PBEsol ΔSCF on r2SCAN+rVV10 geometries run on SiO2(101) (α-cristobalite, single SiOH: 4.9 nm⁻²), surface O atom (bonded to H and Si, and to Zr of the adsorbate; 0.1 Å above the adsorbate-free surface's top heavy atom; one of 2 alike) beside intact adsorbed ZrF4, adsorbate coverage of 0.61 per nm² (remark: its lab check passed, but had no case like this) finished: BE(O 1s) relative to E_vac of the surface prior to adsorption (single-line experimental calibration) = 539.54 eV, ΔBE(O 1s) vs. the substrate peak = 1.60 eV